First-principles data

r2SCAN+rVV10 gives one adsorbed H atom on an Mo(110) substrate a nearest-neighbor Mo distance at the lowest-energy site of 1.93 Å, a height h at the preferred adsorption site, above the top atom of the clean surface of 1.12 Å, an atoms-in-molecules (AIM) charge at the lowest-energy site of -0.50 e and an adatom spin moment magnitude (Hirshfeld) at the preferred adsorption site of 0.00 Bohr magnetons.